Task: estimate the r2SCAN meta-GGA result for rhombohedral CaSrNCl (#160) (remark: without LO-TO splitting).
Answer: top zone-centre optical mode 418 1/cm

Q: What does PET-OMat-S (machine-learned potential) give for Sc2RuZn2 (I4/mmm) (remark: without LO-TO splitting)?
A: The top zone-centre optical mode is 311 1/cm.

Q: What does rVV10 give for BeMgSn2As4 (I-42m) (remark: without LO-TO splitting)?
A: The top zone-centre optical mode is 465 1/cm.

Q: What does SevenNet-l3i5 (machine-learned potential) give for cubic La3CdO (#221) (remark: without LO-TO splitting)?
A: The top zone-centre optical mode is 259 1/cm.

Task: estimate the HSE06 hybrid DFT result for CrB-type YGe (remark: without LO-TO splitting).
Answer: top zone-centre optical mode 211 1/cm

Q: What does DFT (PBEsol) give for HfNbCN (Pmma) (remark: without LO-TO splitting)?
A: The top zone-centre optical mode is 746 1/cm.

Q: What does DFT (PBEsol) give for rhombohedral AlGa2B2Sb5 (#160) (remark: without LO-TO splitting)?
A: The top zone-centre optical mode is 563 1/cm.

Task: estimate the PET-OMat-S (machine-learned potential) result for rhombohedral TlSbTe2 (#160) (remark: without LO-TO splitting).
Answer: top zone-centre optical mode 139 1/cm